We ran GGA-PBEsol on a (010) film of YPt2In (about 9 Å thick (on the ordered crystal's own axes), with Al for the outermost In) and found that its density of states N(E) averaged over approximately E$_{F}$ ± 0.2 eV is 0.489 states/eV per atom.

When the neutral point defect Vac_V (next to 3 S and 3 Se) in WVS3Se (P3m1) (36 atoms per supercell) is calculated with GAM (remark: doubtful: the cells may differ in a second way, such as a distortion that only some of them made, so their differences needn't come from the stated change), the density of states N(E) averaged over approximately E$_{F}$ ± 0.4 eV is 0.288 states/eV per atom, the near-E$_{F}$ spin polarization is -0.32 % and the total spin magnetic moment of the cell is 3.256 Bohr magnetons.